Relaxed structures from a DFT study of SiCl2SiCl3 adsorbed on Si-terminated tetragonal WSi2(112) precovered with 4.8 N per nm²

They can include metastable forms and reference structures, such as a clean host or a free molecule. Learned potentials proposed many of the starting structures, and made any amorphous part.

A slab (Cl5N6Si62W24), relaxed in rev-vdW-DF2 with the first 48 atoms held:
97
Lattice="12.8777 0 0 -3.2607 9.6582 0 0 0 27.5" pbc="T T F"
Si 3.079 3.092 6
Si 9.518 3.092 6
Si -0.154 6.311 6
Si 6.285 6.311 6
Si 3.051 9.531 6
Si 9.49 9.531 6
Si 5.51 2.3 6.67
Si 11.949 2.3 6.67
Si 2.276 5.519 6.67
Si 8.715 5.519 6.67
Si -0.957 8.739 6.67
Si 5.482 8.739 6.67
W 1.479 1.485 7.322
W 7.918 1.485 7.322
W 4.685 4.705 7.322
W 11.124 4.705 7.322
W 1.451 7.924 7.322
W 7.89 7.924 7.322
Si 3.887 0.671 7.973
Si 10.326 0.671 7.973
Si 0.654 3.89 7.973
Si 7.093 3.89 7.973
Si 3.86 7.109 7.973
Si 10.299 7.109 7.973
Si 3.085 3.098 8.643
Si 9.524 3.098 8.643
Si -0.148 6.317 8.643
Si 6.29 6.317 8.643
Si 3.057 9.537 8.643
Si 9.496 9.537 8.643
W 5.493 2.283 9.294
W 11.932 2.283 9.294
W 2.26 5.503 9.294
W 8.699 5.503 9.294
W -0.973 8.722 9.294
W 5.465 8.722 9.294
Si 1.462 1.468 9.946
Si 7.901 1.468 9.946
Si 4.668 4.688 9.946
Si 11.107 4.688 9.946
Si 1.435 7.907 9.946
Si 7.874 7.907 9.946
Si 3.893 0.676 10.616
Si 10.332 0.676 10.616
Si 0.66 3.896 10.616
Si 7.099 3.896 10.616
Si 3.866 7.115 10.616
Si 10.304 7.115 10.616
W 3.09 3.11 11.286
W 9.53 3.086 11.322
W 6.268 6.299 11.286
W 3.045 9.53 11.311
W 9.478 9.517 11.26
W -0.174 6.339 11.366
Si 5.517 2.3 11.891
Si 11.961 2.274 11.927
Si 2.274 5.52 11.922
Si 8.732 5.482 11.928
Si 5.457 8.739 11.912
Si -0.999 8.778 11.902
Si 1.498 1.545 12.518
Si 7.851 7.877 12.522
Si 7.934 1.529 12.736
Si 4.7 4.716 12.672
Si 11.184 4.695 12.71
Si 1.43 7.986 12.69
W 10.375 0.66 13.191
W 3.857 0.767 13.183
W 0.705 3.889 13.182
W 7.136 3.894 13.179
W 3.87 7.139 13.208
W 10.238 7.152 13.238
Si 6.106 0.028 13.907
Si 3.048 3.111 13.929
Si 6.171 6.452 13.926
Si 9.573 3.14 13.985
Si -0.24 6.642 14.034
Si 9.126 9.203 14.061
Si 5.336 2.594 14.512
Si 2.353 5.527 14.499
Si 8.837 5.49 14.531
Si 5.58 8.787 14.508
Si -0.448 2.147 14.608
N 10.685 2.104 14.837
N 0.663 5.438 14.841
N 7.128 5.352 14.831
N -1.245 7.829 14.78
N 3.881 8.667 14.812
Si -1.125 9.577 14.783
N 0.493 0.621 15.04
Si 5.582 2.406 16.84
Cl 7.6 2.104 17.239
Cl 1.797 8.426 17.361
Cl 2.437 0.784 17.584
Cl 4.929 4.119 17.812
Si 4.49 0.641 17.971
Cl 4.733 0.795 20

A slab (Cl5N6Si62W24), relaxed in rev-vdW-DF2 with the first 48 atoms held:
97
Lattice="12.8777 0 0 -3.2607 9.6582 0 0 0 27.5" pbc="T T F"
Si 3.079 3.092 6
Si 9.518 3.092 6
Si -0.154 6.311 6
Si 6.285 6.311 6
Si 3.051 9.531 6
Si 9.49 9.531 6
Si 5.51 2.3 6.67
Si 11.949 2.3 6.67
Si 2.276 5.519 6.67
Si 8.715 5.519 6.67
Si -0.957 8.739 6.67
Si 5.482 8.739 6.67
W 1.479 1.485 7.322
W 7.918 1.485 7.322
W 4.685 4.705 7.322
W 11.124 4.705 7.322
W 1.451 7.924 7.322
W 7.89 7.924 7.322
Si 3.887 0.671 7.973
Si 10.326 0.671 7.973
Si 0.654 3.89 7.973
Si 7.093 3.89 7.973
Si 3.86 7.109 7.973
Si 10.299 7.109 7.973
Si 3.085 3.098 8.643
Si 9.524 3.098 8.643
Si -0.148 6.317 8.643
Si 6.29 6.317 8.643
Si 3.057 9.537 8.643
Si 9.496 9.537 8.643
W 5.493 2.283 9.294
W 11.932 2.283 9.294
W 2.26 5.503 9.294
W 8.699 5.503 9.294
W -0.973 8.722 9.294
W 5.465 8.722 9.294
Si 1.462 1.468 9.946
Si 7.901 1.468 9.946
Si 4.668 4.688 9.946
Si 11.107 4.688 9.946
Si 1.435 7.907 9.946
Si 7.874 7.907 9.946
Si 3.893 0.676 10.616
Si 10.332 0.676 10.616
Si 0.66 3.896 10.616
Si 7.099 3.896 10.616
Si 3.866 7.115 10.616
Si 10.304 7.115 10.616
W 3.073 3.084 11.268
W 9.515 3.093 11.322
W 6.285 6.316 11.286
W 3.046 9.54 11.306
W 9.469 9.516 11.285
W -0.154 6.313 11.36
Si 11.926 2.3 11.91
Si 2.293 5.479 11.931
Si 8.71 5.521 11.913
Si -0.965 8.738 11.91
Si 5.484 8.747 11.898
Si 5.491 2.298 11.954
Si 1.425 1.463 12.509
Si 4.713 4.753 12.543
Si 7.898 1.529 12.707
Si 11.16 4.731 12.718
Si 1.46 7.936 12.655
Si 7.912 7.948 12.667
W 3.868 0.734 13.205
W 10.371 0.681 13.196
W 0.678 3.841 13.198
W 7.089 3.944 13.19
W 3.893 7.147 13.193
W 10.297 7.154 13.202
Si 9.415 3.211 13.939
Si 6.16 6.496 13.906
Si 2.799 9.599 13.929
Si 0.052 6.239 14.022
Si 9.508 9.542 13.954
Si 2.723 2.764 14.087
Si -0.741 2.228 14.523
Si 8.782 5.562 14.486
Si 5.557 8.841 14.479
Si -1.01 8.975 14.515
Si 5.197 2.901 14.66
Si 2.894 5.444 14.698
N 10.431 2.146 14.824
N -1.091 7.261 14.772
N 1.185 5.291 14.874
N 7.092 5.423 14.858
N 3.894 8.696 14.861
N 3.682 3.903 15.007
Si 5.704 2.352 16.901
Cl 7.654 1.666 17.081
Cl 1.347 8.509 17.279
Cl 2.331 1.282 17.547
Si 4.302 0.773 17.959
Cl 5.505 4.069 18.046
Cl 4.551 0.777 19.994

A slab (Cl5N6Si62W24), relaxed in rev-vdW-DF2 with the first 48 atoms held:
97
Lattice="12.8777 0 0 -3.2607 9.6582 0 0 0 27.5" pbc="T T F"
Si 3.079 3.092 6
Si 9.518 3.092 6
Si -0.154 6.311 6
Si 6.285 6.311 6
Si 3.051 9.531 6
Si 9.49 9.531 6
Si 5.51 2.3 6.67
Si 11.949 2.3 6.67
Si 2.276 5.519 6.67
Si 8.715 5.519 6.67
Si -0.957 8.739 6.67
Si 5.482 8.739 6.67
W 1.479 1.485 7.322
W 7.918 1.485 7.322
W 4.685 4.705 7.322
W 11.124 4.705 7.322
W 1.451 7.924 7.322
W 7.89 7.924 7.322
Si 3.887 0.671 7.973
Si 10.326 0.671 7.973
Si 0.654 3.89 7.973
Si 7.093 3.89 7.973
Si 3.86 7.109 7.973
Si 10.299 7.109 7.973
Si 3.085 3.098 8.643
Si 9.524 3.098 8.643
Si -0.148 6.317 8.643
Si 6.29 6.317 8.643
Si 3.057 9.537 8.643
Si 9.496 9.537 8.643
W 5.493 2.283 9.294
W 11.932 2.283 9.294
W 2.26 5.503 9.294
W 8.699 5.503 9.294
W -0.973 8.722 9.294
W 5.465 8.722 9.294
Si 1.462 1.468 9.946
Si 7.901 1.468 9.946
Si 4.668 4.688 9.946
Si 11.107 4.688 9.946
Si 1.435 7.907 9.946
Si 7.874 7.907 9.946
Si 3.893 0.676 10.616
Si 10.332 0.676 10.616
Si 0.66 3.896 10.616
Si 7.099 3.896 10.616
Si 3.866 7.115 10.616
Si 10.304 7.115 10.616
W 6.262 6.301 11.242
W 3.075 3.098 11.258
W 3.053 9.523 11.296
W 9.493 9.524 11.251
W 9.53 3.087 11.385
W -0.166 6.329 11.363
Si 5.536 2.274 11.888
Si 11.965 2.269 11.945
Si 2.276 5.528 11.923
Si 8.687 5.507 11.941
Si 5.446 8.746 11.941
Si -0.976 8.771 11.906
Si 7.895 7.912 12.404
Si 1.52 1.543 12.523
Si 4.677 4.65 12.521
Si 1.463 7.981 12.699
Si 11.18 4.746 12.765
Si 7.925 1.458 12.874
W 10.401 0.628 13.222
W 3.883 0.75 13.163
W 0.711 3.886 13.179
W 7.058 3.901 13.178
W 3.94 7.11 13.238
W 10.228 7.164 13.208
Si 3.067 3.11 13.906
Si 2.973 9.462 13.939
Si 9.692 3.178 14.04
Si -0.228 6.585 14.031
Si 9.137 9.17 14.104
Si 5.887 5.832 14.213
Si 5.437 2.397 14.485
Si 2.45 5.5 14.495
Si 6.175 8.295 14.472
Si -0.364 2.137 14.647
Si 8.582 5.942 14.635
Si -1.093 9.507 14.733
N 8.52 4.194 14.807
N 0.757 5.433 14.819
N -1.202 7.771 14.803
N 10.768 2.092 14.852
N 0.541 0.584 15.053
N 7.059 6.804 15.08
Si 5.205 2.436 16.824
Cl 8.414 0.928 17.152
Cl 3.227 2.088 17.401
Cl 5.737 4.316 17.523
Cl 2.47 8.616 17.52
Si 6.509 0.824 17.932
Cl 6.593 1.077 19.963

A slab (Cl5N6Si62W24), relaxed in rev-vdW-DF2 with the first 48 atoms held:
97
Lattice="12.8777 0 0 -3.2607 9.6582 0 0 0 27.5" pbc="T T F"
Si 3.079 3.092 6
Si 9.518 3.092 6
Si -0.154 6.311 6
Si 6.285 6.311 6
Si 3.051 9.531 6
Si 9.49 9.531 6
Si 5.51 2.3 6.67
Si 11.949 2.3 6.67
Si 2.276 5.519 6.67
Si 8.715 5.519 6.67
Si -0.957 8.739 6.67
Si 5.482 8.739 6.67
W 1.479 1.485 7.322
W 7.918 1.485 7.322
W 4.685 4.705 7.322
W 11.124 4.705 7.322
W 1.451 7.924 7.322
W 7.89 7.924 7.322
Si 3.887 0.671 7.973
Si 10.326 0.671 7.973
Si 0.654 3.89 7.973
Si 7.093 3.89 7.973
Si 3.86 7.109 7.973
Si 10.299 7.109 7.973
Si 3.085 3.098 8.643
Si 9.524 3.098 8.643
Si -0.148 6.317 8.643
Si 6.29 6.317 8.643
Si 3.057 9.537 8.643
Si 9.496 9.537 8.643
W 5.493 2.283 9.294
W 11.932 2.283 9.294
W 2.26 5.503 9.294
W 8.699 5.503 9.294
W -0.973 8.722 9.294
W 5.465 8.722 9.294
Si 1.462 1.468 9.946
Si 7.901 1.468 9.946
Si 4.668 4.688 9.946
Si 11.107 4.688 9.946
Si 1.435 7.907 9.946
Si 7.874 7.907 9.946
Si 3.893 0.676 10.616
Si 10.332 0.676 10.616
Si 0.66 3.896 10.616
Si 7.099 3.896 10.616
Si 3.866 7.115 10.616
Si 10.304 7.115 10.616
W 3.045 3.084 11.289
W -0.148 6.298 11.319
W 6.272 6.293 11.255
W 9.496 9.541 11.285
W 9.514 3.095 11.366
W 3.067 9.518 11.363
Si 5.528 2.266 11.923
Si 11.936 2.304 11.902
Si 2.245 5.537 11.89
Si 8.671 5.528 11.94
Si -0.954 8.747 11.903
Si 5.515 8.701 11.898
Si 4.654 4.648 12.496
Si 7.935 7.947 12.501
Si 1.51 1.478 12.646
Si 11.109 4.733 12.705
Si 8 1.493 12.763
Si 1.484 7.949 12.762
W 10.406 0.621 13.167
W 3.906 0.701 13.182
W 7.047 3.93 13.211
W 3.929 7.079 13.203
W 10.3 7.179 13.188
W 0.684 3.915 13.339
Si 3.1 2.999 13.923
Si -0.091 6.22 13.892
Si 9.516 9.524 13.935
Si 3.366 9.465 14.037
Si 9.445 3.306 14.083
Si 5.955 5.955 14.056
Si 12.096 2.155 14.397
Si 2.714 5.307 14.362
Si 5.5 2.397 14.524
Si -0.98 8.917 14.486
Si 8.567 6.155 14.689
Si 6.205 8.554 14.696
N 5.404 0.701 14.818
N 10.439 2.146 14.839
N 4.478 8.441 14.847
N 8.477 4.444 14.914
N -1.079 7.23 14.854
N 6.994 6.974 15.046
Si 0.76 3.967 15.931
Cl 1.337 2.146 16.881
Cl -1.033 4.494 16.889
Cl 1.865 7.4 17.032
Cl 4.26 5.01 17.254
Si 2.208 5.383 17.296
Cl 1.659 4.941 19.231

A slab (N6Si60W24), relaxed in rev-vdW-DF2 with the first 48 atoms held:
90
Lattice="12.8777 0 0 -3.2607 9.6582 0 0 0 27.5" pbc="T T F"
Si 3.079 3.092 6
Si 9.518 3.092 6
Si -0.154 6.311 6
Si 6.285 6.311 6
Si 3.051 9.531 6
Si 9.49 9.531 6
Si 5.51 2.3 6.67
Si 11.949 2.3 6.67
Si 2.276 5.519 6.67
Si 8.715 5.519 6.67
Si -0.957 8.739 6.67
Si 5.482 8.739 6.67
W 1.479 1.485 7.322
W 7.918 1.485 7.322
W 4.685 4.705 7.322
W 11.124 4.705 7.322
W 1.451 7.924 7.322
W 7.89 7.924 7.322
Si 3.887 0.671 7.973
Si 10.326 0.671 7.973
Si 0.654 3.89 7.973
Si 7.093 3.89 7.973
Si 3.86 7.109 7.973
Si 10.299 7.109 7.973
Si 3.085 3.098 8.643
Si 9.524 3.098 8.643
Si -0.148 6.317 8.643
Si 6.29 6.317 8.643
Si 3.057 9.537 8.643
Si 9.496 9.537 8.643
W 5.493 2.283 9.294
W 11.932 2.283 9.294
W 2.26 5.503 9.294
W 8.699 5.503 9.294
W -0.973 8.722 9.294
W 5.465 8.722 9.294
Si 1.462 1.468 9.946
Si 7.901 1.468 9.946
Si 4.668 4.688 9.946
Si 11.107 4.688 9.946
Si 1.435 7.907 9.946
Si 7.874 7.907 9.946
Si 3.893 0.676 10.616
Si 10.332 0.676 10.616
Si 0.66 3.896 10.616
Si 7.099 3.896 10.616
Si 3.866 7.115 10.616
Si 10.304 7.115 10.616
W 3.074 3.08 11.268
W 9.51 3.094 11.324
W 6.285 6.31 11.296
W 3.045 9.537 11.318
W 9.467 9.519 11.282
W -0.157 6.315 11.367
Si 5.512 2.276 11.89
Si 11.924 2.304 11.909
Si 2.285 5.474 11.943
Si 8.708 5.525 11.915
Si -0.967 8.739 11.91
Si 5.478 8.75 11.905
Si 1.42 1.471 12.489
Si 4.704 4.776 12.516
Si 7.909 1.527 12.713
Si 11.154 4.735 12.723
Si 1.455 7.932 12.659
Si 7.907 7.952 12.661
W 10.367 0.685 13.192
W 3.865 0.756 13.227
W 0.681 3.845 13.202
W 7.094 3.938 13.212
W 3.888 7.137 13.199
W 10.285 7.166 13.193
Si 9.44 3.248 13.949
Si 6.17 6.513 13.918
Si 9.502 9.546 13.945
Si 2.792 9.577 13.948
Si 0.036 6.245 14.039
Si 2.643 2.717 14.167
Si 5.075 2.954 14.38
Si 12.118 2.227 14.51
Si 8.809 5.572 14.508
Si 5.557 8.831 14.478
Si -1.029 8.969 14.495
Si 2.85 5.409 14.676
N 10.414 2.142 14.834
N 7.111 5.423 14.845
N -1.104 7.265 14.792
N 1.147 5.298 14.916
N 3.894 8.698 14.897
N 3.646 3.851 15.079
